Relaxed structures from a DFT study of N on O's site at the perfect basal screw dislocation in ZnO (P63mc)

They can include metastable forms and reference structures, such as a clean host or a free molecule. Learned potentials proposed many of the starting structures, and made any amorphous part.

The defect in the dipole's cell (NO287Zn288, charge -1), relaxed in r2SCAN:
576
Lattice="16.8602 -15.5683 1.6174 16.7856 15.5684 -1.618 0 0 12.941" pbc="T T T"
O 23.565 7.464 -0.677
Zn 10.484 8.067 -0.657
O 12.352 7.452 -0.47
Zn 21.71 8.1 -0.478
O 21.712 10.08 -0.468
Zn 12.343 10.68 -0.486
O 21.701 4.895 -0.378
Zn 12.359 5.483 -0.398
O 17.957 7.487 -0.384
Zn 16.087 8.105 -0.382
O 16.09 10.078 -0.388
Zn 17.955 10.705 -0.381
O 16.097 4.878 -0.302
Zn 17.961 5.512 -0.295
O 17.957 12.679 -0.305
Zn 16.081 13.302 -0.3
O 12.337 2.263 -0.184
Zn 21.692 2.918 -0.199
O 17.953 2.29 -0.127
Zn 16.088 2.907 -0.123
O 16.139 -0.306 0.133
Zn 18.008 0.323 0.13
O 21.752 -0.293 0.185
Zn 12.385 0.303 0.196
O 3.938 2.284 0.207
Zn 30.114 2.904 0.184
O 18.008 -2.891 0.306
Zn 16.138 -2.279 0.299
Zn 23.617 0.35 0.341
O 26.271 2.369 0.346
O 12.389 -2.919 0.383
Zn 21.768 -2.264 0.397
O 10.54 -0.318 0.412
Zn 7.714 2.852 0.459
O 23.619 -2.885 0.604
Zn 10.531 -2.284 0.581
O 7.715 4.827 0.587
Zn 26.368 5.443 0.611
O 10.529 -5.512 0.677
Zn 23.633 -4.855 0.65
O 27.349 -5.536 0.935
Zn 24.515 8.075 0.945
Zn 6.791 -4.868 0.969
O 6.786 -2.886 1.01
Zn 27.35 -2.182 1.05
O 24.515 4.87 1.041
Zn 9.55 5.46 1.005
O 9.546 7.433 0.965
O 20.761 7.491 1.138
Zn 13.285 8.089 1.149
O 13.29 10.055 1.134
O 29.213 -2.94 1.231
Zn 4.922 -2.278 1.222
N 27.339 -0.265 1.199
Zn 24.522 2.879 1.171
O 13.299 4.862 1.22
Zn 20.766 5.515 1.24
O 15.156 7.472 1.235
Zn 18.894 8.109 1.234
O 18.898 10.085 1.235
Zn 15.144 10.706 1.228
Zn 20.767 10.698 1.151
Zn 6.784 0.341 1.289
O 9.488 2.229 1.253
O 18.898 4.893 1.322
Zn 15.161 5.5 1.316
O 15.147 12.677 1.315
Zn 18.895 13.299 1.314
O 4.941 -0.303 1.432
Zn 29.146 0.312 1.417
O 20.745 2.294 1.423
Zn 13.284 2.896 1.436
O 32.975 -0.295 1.489
Zn 1.188 0.328 1.494
O 15.149 2.279 1.495
Zn 18.89 2.919 1.491
O 15.206 -13.268 1.743
O 18.948 -0.295 1.75
Zn 15.196 0.311 1.749
Zn 18.94 -12.648 1.751
O 13.334 -0.319 1.817
Zn 20.821 0.339 1.801
O 29.189 2.32 1.809
Zn 4.881 2.913 1.827
O 18.956 -10.675 1.916
Zn 15.212 -10.064 1.919
O 15.199 -2.903 1.918
Zn 18.952 -2.268 1.92
O 13.352 -10.683 2.008
Zn 20.822 -10.055 2.001
O 15.209 -8.085 1.999
Zn 18.956 -7.459 2.005
O 18.957 -5.483 2.002
Zn 15.205 -4.879 2.004
O 20.816 -2.887 2.017
Zn 13.328 -2.291 1.998
O 24.52 -0.283 2.009
Zn 9.551 0.318 2.02
Zn 27.307 2.864 1.969
O 20.821 -8.083 2.103
Zn 13.335 -7.484 2.086
O 13.34 -5.505 2.1
Zn 20.829 -4.862 2.088
O 6.711 2.241 2.052
O 9.573 -2.905 2.202
Zn 24.587 -2.234 2.217
O 27.329 4.853 2.234
Zn 6.768 5.471 2.208
O 9.578 -8.127 2.27
Zn 24.556 -7.487 2.295
O 24.554 -5.517 2.269
Zn 9.586 -4.885 2.292
Zn 26.415 -4.88 2.55
O 7.731 -5.506 2.584
Zn 7.742 -2.263 2.634
O 10.506 4.839 2.623
O 23.565 7.466 2.564
Zn 10.486 8.08 2.579
O 26.388 -2.932 2.657
Zn 23.574 5.481 2.659
Zn 12.347 10.701 2.744
O 3.978 -2.892 2.837
Zn 30.127 -2.254 2.833
Zn 26.427 0.338 2.791
O 23.52 2.28 2.82
Zn 12.359 5.487 2.838
O 12.35 7.457 2.767
Zn 21.709 8.1 2.758
O 16.09 10.081 2.844
O 21.712 10.081 2.767
O 7.794 -0.289 2.865
Zn 10.483 2.88 2.872
O 16.096 4.88 2.935
O 21.7 4.901 2.862
Zn 17.961 5.514 2.94
O 17.957 7.488 2.851
Zn 16.086 8.108 2.852
Zn 17.956 10.706 2.853
O 17.956 12.681 2.93
Zn 16.081 13.304 2.931
O 30.173 -0.289 3.036
Zn 21.692 2.924 3.039
O 2.132 -0.297 3.11
Zn 3.993 0.333 3.058
Zn 32.018 0.329 3.104
O 12.337 2.264 3.052
O 17.952 2.291 3.11
Zn 16.087 2.909 3.113
O 18.007 -13.273 3.368
Zn 16.137 -12.651 3.363
O 16.138 -0.306 3.369
O 21.738 -0.285 3.44
Zn 12.386 0.303 3.431
Zn 18.006 0.324 3.364
O 3.939 2.284 3.443
Zn 30.119 2.914 3.422
O 16.154 -10.676 3.538
Zn 18.018 -10.054 3.534
O 18.008 -2.89 3.54
Zn 16.137 -2.279 3.533
O 21.759 -10.684 3.618
Zn 12.396 -10.091 3.629
O 18.017 -8.079 3.623
Zn 16.146 -7.466 3.616
O 16.149 -5.49 3.622
Zn 18.018 -4.865 3.618
O 12.389 -2.919 3.618
Zn 21.763 -2.257 3.631
O 10.541 -0.317 3.647
Zn 23.597 0.367 3.585
O 26.304 2.257 3.62
O 12.392 -8.104 3.701
Zn 21.767 -7.465 3.719
O 21.765 -5.49 3.707
Zn 12.392 -4.895 3.715
Zn 7.715 2.855 3.695
O 23.613 -2.88 3.847
Zn 10.531 -2.283 3.815
O 7.717 4.83 3.822
Zn 26.371 5.463 3.843
O 23.618 -8.122 3.916
Zn 10.523 -7.5 3.886
O 10.53 -5.514 3.912
Zn 23.632 -4.851 3.882
O 27.353 -5.52 4.174
Zn 6.792 -4.87 4.201
O 6.786 -2.887 4.244
Zn 27.339 -2.249 4.25
Zn 9.551 5.467 4.239
O 9.546 7.442 4.199
Zn 24.514 8.083 4.181
O 24.531 4.855 4.278
Zn 24.543 2.869 4.405
O 20.761 7.493 4.375
Zn 13.283 8.1 4.381
O 13.288 10.071 4.364
Zn 20.768 10.698 4.386
O 29.204 -2.9 4.46
Zn 4.923 -2.278 4.457
O 27.357 -0.298 4.485
Zn 6.784 0.342 4.524
O 9.488 2.23 4.488
O 13.299 4.865 4.456
Zn 20.764 5.518 4.479
O 15.153 7.478 4.47
Zn 18.894 8.11 4.47
O 18.898 10.086 4.47
Zn 15.149 10.705 4.463
O 15.15 12.677 4.55
Zn 18.895 13.299 4.549
Zn 29.2 0.319 4.648
O 18.897 4.896 4.559
Zn 15.16 5.505 4.551
O 4.941 -0.304 4.667
O 32.967 -0.294 4.724
Zn 1.183 0.327 4.729
O 15.148 2.28 4.73
O 20.744 2.3 4.662
Zn 13.283 2.899 4.671
Zn 18.887 2.923 4.728
O 15.207 -13.268 4.985
Zn 18.94 -12.648 4.987
O 18.938 -0.295 4.989
Zn 15.195 0.312 4.984
Zn 20.802 0.347 5.044
O 29.17 2.286 5.041
O 13.334 -0.318 5.052
Zn 4.882 2.914 5.062
O 18.957 -10.675 5.152
Zn 15.212 -10.062 5.155
Zn 20.822 -10.054 5.236
O 15.208 -8.084 5.234
Zn 18.955 -7.458 5.24
O 18.956 -5.483 5.237
Zn 15.204 -4.879 5.238
O 15.199 -2.903 5.153
Zn 13.329 -2.29 5.232
Zn 18.948 -2.268 5.156
O 24.596 -0.27 5.242
Zn 27.311 2.895 5.216
O 13.35 -10.678 5.254
O 20.82 -8.082 5.338
Zn 13.333 -7.484 5.316
O 13.339 -5.505 5.334
Zn 20.827 -4.862 5.321
O 20.812 -2.887 5.253
Zn 9.552 0.319 5.255
O 6.711 2.242 5.286
O 9.573 -2.903 5.436
Zn 6.768 5.474 5.443
O 9.579 -8.117 5.507
Zn 24.558 -7.477 5.529
O 24.559 -5.502 5.505
Zn 9.587 -4.883 5.525
Zn 24.571 -2.241 5.452
O 27.331 4.863 5.468
O 7.731 -5.501 5.82
Zn 26.415 -4.862 5.785
O 23.567 7.462 5.798
Zn 10.484 8.089 5.813
O 26.397 -2.894 5.88
Zn 7.742 -2.262 5.868
O 10.506 4.842 5.856
Zn 23.58 5.478 5.89
O 12.348 7.465 5.999
Zn 21.712 8.1 5.993
O 21.713 10.08 6.003
Zn 12.348 10.697 5.985
O 3.978 -2.892 6.072
Zn 30.136 -2.265 6.078
O 7.794 -0.288 6.099
Zn 26.364 0.348 6.071
O 23.527 2.266 6.054
Zn 10.483 2.883 6.106
O 21.707 4.899 6.096
Zn 12.358 5.494 6.072
O 17.956 7.489 6.087
Zn 16.086 8.108 6.088
O 16.091 10.081 6.08
Zn 17.957 10.706 6.089
O 16.096 4.882 6.169
Zn 17.96 5.515 6.177
O 17.957 12.68 6.165
Zn 16.083 13.303 6.169
O 2.129 -0.297 6.344
O 30.157 -0.297 6.273
Zn 3.991 0.333 6.292
Zn 32.013 0.324 6.341
O 12.336 2.264 6.286
O 17.951 2.293 6.347
Zn 16.087 2.911 6.348
Zn 21.699 2.925 6.273
O 18.008 -13.274 6.605
Zn 16.14 -12.651 6.601
O 16.134 -0.306 6.605
Zn 18 0.326 6.603
O 21.749 -0.29 6.667
Zn 12.385 0.304 6.666
O 3.939 2.284 6.677
Zn 30.114 2.91 6.653
O 16.154 -10.677 6.774
Zn 18.018 -10.054 6.769
O 18.007 -2.89 6.776
Zn 16.136 -2.279 6.769
Zn 23.595 0.362 6.812
O 26.308 2.261 6.844
O 21.76 -10.683 6.853
Zn 12.399 -10.072 6.867
O 12.391 -8.093 6.938
O 18.016 -8.079 6.859
Zn 16.145 -7.466 6.851
O 16.148 -5.489 6.858
O 21.764 -5.488 6.942
Zn 12.394 -4.893 6.949
Zn 18.017 -4.865 6.853
O 12.389 -2.917 6.852
Zn 21.756 -2.265 6.868
O 10.54 -0.317 6.882
Zn 7.715 2.855 6.929
Zn 21.766 -7.464 6.954
Zn 10.531 -2.283 7.05
O 23.619 -8.117 7.149
Zn 10.522 -7.489 7.123
O 10.53 -5.507 7.147
Zn 23.629 -4.851 7.122
O 23.615 -2.876 7.082
O 7.717 4.831 7.055
Zn 26.369 5.472 7.081
O 27.349 -5.507 7.406
Zn 6.791 -4.866 7.437
O 9.546 7.443 7.43
Zn 24.512 8.085 7.416
O 6.786 -2.885 7.479
Zn 27.35 -2.256 7.499
O 24.532 4.851 7.511
Zn 9.551 5.468 7.472
Zn 24.539 2.868 7.648
O 20.762 7.492 7.61
Zn 13.283 8.098 7.618
O 13.289 10.068 7.6
Zn 20.768 10.698 7.621
O 29.21 -2.901 7.7
Zn 4.922 -2.277 7.692
O 27.357 -0.296 7.673
O 9.487 2.23 7.722
O 13.297 4.866 7.688
Zn 20.767 5.516 7.713
O 15.153 7.477 7.705
Zn 18.895 8.109 7.705
O 18.899 10.086 7.706
Zn 15.15 10.704 7.701
Zn 6.784 0.342 7.757
O 18.9 4.895 7.793
Zn 15.159 5.504 7.786
O 15.153 12.676 7.786
Zn 18.896 13.298 7.785
O 4.941 -0.303 7.901
Zn 29.2 0.319 7.898
O 20.749 2.296 7.893
Zn 13.282 2.9 7.905
O 32.962 -0.294 7.958
Zn 1.18 0.325 7.964
O 15.147 2.281 7.965
Zn 18.893 2.921 7.962
O 15.199 -13.273 8.216
Zn 18.941 -12.649 8.223
O 18.944 -0.295 8.221
Zn 15.193 0.312 8.22
O 13.332 -0.318 8.288
Zn 20.809 0.344 8.277
O 29.167 2.286 8.271
Zn 4.882 2.914 8.297
O 18.957 -10.675 8.387
Zn 15.21 -10.063 8.39
O 15.198 -2.902 8.389
Zn 18.948 -2.268 8.392
O 13.347 -10.686 8.485
Zn 20.822 -10.054 8.471
O 15.207 -8.086 8.469
Zn 18.955 -7.459 8.476
O 18.956 -5.483 8.472
Zn 15.205 -4.877 8.474
O 20.812 -2.888 8.49
Zn 13.328 -2.289 8.467
O 24.603 -0.269 8.461
Zn 9.552 0.318 8.489
O 6.711 2.242 8.52
Zn 27.312 2.901 8.457
O 20.82 -8.081 8.573
Zn 13.335 -7.478 8.554
O 13.339 -5.5 8.57
Zn 20.827 -4.864 8.559
O 9.579 -8.112 8.741
O 24.558 -5.501 8.741
O 9.572 -2.9 8.672
Zn 24.572 -2.241 8.694
O 27.331 4.868 8.698
Zn 6.768 5.471 8.677
Zn 24.557 -7.477 8.765
Zn 9.586 -4.879 8.761
Zn 26.414 -4.864 9.028
O 23.567 7.459 9.031
Zn 10.484 8.081 9.049
O 7.73 -5.499 9.055
O 26.399 -2.895 9.111
Zn 7.741 -2.26 9.103
O 10.505 4.839 9.089
Zn 23.581 5.475 9.126
O 12.349 7.458 9.234
Zn 21.712 8.099 9.228
O 21.713 10.079 9.238
Zn 12.348 10.693 9.224
O 3.979 -2.893 9.307
Zn 30.139 -2.264 9.326
O 7.794 -0.286 9.334
Zn 26.365 0.345 9.295
O 23.53 2.264 9.291
Zn 10.482 2.881 9.341
O 21.707 4.896 9.33
Zn 12.357 5.488 9.307
O 17.957 7.488 9.321
Zn 16.087 8.106 9.324
O 16.091 10.079 9.316
Zn 17.957 10.705 9.325
O 16.096 4.88 9.402
Zn 17.96 5.514 9.41
O 17.959 12.679 9.401
Zn 16.083 13.302 9.409
O 30.157 -0.297 9.509
Zn 3.994 0.333 9.525
O 12.336 2.264 9.521
Zn 21.702 2.921 9.51
O 2.132 -0.298 9.575
Zn 32.012 0.322 9.582
O 17.951 2.291 9.578
Zn 16.087 2.909 9.582
O 18.004 -13.275 9.838
Zn 16.136 -12.654 9.833
O 16.136 -0.305 9.839
Zn 18.003 0.325 9.837
O 21.756 -0.292 9.895
Zn 12.385 0.304 9.902
O 3.938 2.284 9.911
Zn 30.112 2.906 9.89
O 16.153 -10.68 10.007
Zn 18.017 -10.055 10.004
O 18.007 -2.891 10.012
Zn 16.137 -2.278 10.005
Zn 23.606 0.359 10.049
O 21.759 -10.684 10.088
Zn 12.401 -10.072 10.102
O 18.016 -8.08 10.094
Zn 16.145 -7.466 10.086
O 16.148 -5.49 10.093
Zn 18.017 -4.866 10.089
O 12.389 -2.915 10.088
Zn 21.76 -2.265 10.106
O 10.54 -0.317 10.118
O 26.308 2.265 10.065
O 12.392 -8.093 10.172
Zn 21.767 -7.465 10.19
O 21.766 -5.489 10.177
Zn 12.393 -4.89 10.185
Zn 7.714 2.852 10.164
O 23.618 -2.876 10.318
Zn 10.531 -2.282 10.286
O 7.715 4.827 10.291
Zn 26.368 5.472 10.317
O 23.619 -8.121 10.382
Zn 10.524 -7.488 10.36
O 10.53 -5.505 10.382
Zn 23.631 -4.851 10.362
O 27.352 -5.517 10.638
Zn 24.511 8.086 10.65
Zn 6.791 -4.864 10.673
O 6.785 -2.883 10.715
Zn 27.35 -2.262 10.749
O 24.531 4.847 10.746
Zn 9.55 5.46 10.708
O 9.546 7.433 10.664
O 20.761 7.491 10.844
O 13.291 10.055 10.833
O 29.214 -2.909 10.938
Zn 4.921 -2.277 10.928
O 27.361 -0.303 10.857
Zn 24.545 2.861 10.894
O 13.298 4.862 10.923
Zn 20.765 5.515 10.946
O 15.156 7.472 10.941
Zn 13.285 8.088 10.853
Zn 18.894 8.108 10.94
O 18.899 10.084 10.942
Zn 15.146 10.702 10.937
Zn 20.768 10.698 10.856
Zn 6.784 0.341 10.994
O 9.487 2.229 10.957
O 18.897 4.894 11.027
Zn 15.161 5.5 11.022
O 15.154 12.671 11.021
Zn 18.895 13.298 11.021
O 4.94 -0.302 11.136
O 20.743 2.293 11.123
Zn 13.283 2.897 11.14
O 32.977 -0.295 11.187
Zn 1.19 0.327 11.197
Zn 29.191 0.311 11.152
O 15.148 2.279 11.199
Zn 18.889 2.92 11.195
O 15.198 -13.274 11.45
Zn 18.94 -12.648 11.455
O 13.334 -0.318 11.523
O 18.946 -0.296 11.454
Zn 15.195 0.311 11.456
Zn 20.814 0.341 11.508
O 29.166 2.287 11.504
Zn 4.881 2.912 11.532
O 18.956 -10.675 11.621
Zn 15.211 -10.064 11.624
O 15.199 -2.901 11.624
Zn 18.95 -2.269 11.627
O 13.35 -10.688 11.715
Zn 20.822 -10.055 11.706
O 15.207 -8.086 11.704
Zn 18.955 -7.46 11.711
O 18.956 -5.484 11.707
Zn 15.206 -4.877 11.71
O 20.813 -2.89 11.724
Zn 13.328 -2.29 11.704
O 24.611 -0.265 11.685
Zn 9.551 0.317 11.725
Zn 27.309 2.897 11.694
O 20.821 -8.082 11.808
Zn 13.336 -7.477 11.789
O 13.34 -5.499 11.804
Zn 20.827 -4.865 11.795
O 6.711 2.241 11.757
O 9.573 -2.902 11.908
Zn 24.59 -2.238 11.931
O 27.339 4.878 11.924
Zn 6.767 5.467 11.913
O 9.577 -8.11 11.974
Zn 24.557 -7.486 12
O 24.557 -5.515 11.974
Zn 9.587 -4.882 11.999
O 7.73 -5.499 12.289
Zn 26.416 -4.875 12.265
O 26.4 -2.922 12.345
Zn 7.742 -2.262 12.34
O 10.505 4.838 12.327
Zn 23.575 5.479 12.355
O 3.979 -2.893 12.543
O 23.512 2.254 12.518
Zn 30.131 -2.263 12.573
O 7.794 -0.288 12.57
Zn 26.397 0.29 12.566
Zn 10.482 2.879 12.577
O 30.195 -0.301 12.729
O 2.133 -0.297 12.813
Zn 3.994 0.333 12.763
Zn 32.029 0.328 12.813
O 18.007 -13.274 13.072
Zn 16.138 -12.652 13.066
O 16.155 -10.677 13.241
Zn 18.018 -10.054 13.239
O 21.758 -10.685 13.323
Zn 12.406 -10.071 13.334
O 18.017 -8.079 13.329
Zn 16.145 -7.467 13.322
O 16.148 -5.49 13.328
Zn 18.018 -4.866 13.324
O 12.394 -8.09 13.405
Zn 21.767 -7.467 13.425
O 21.765 -5.492 13.412
Zn 12.392 -4.895 13.422
O 23.618 -8.126 13.619
Zn 10.522 -7.498 13.598
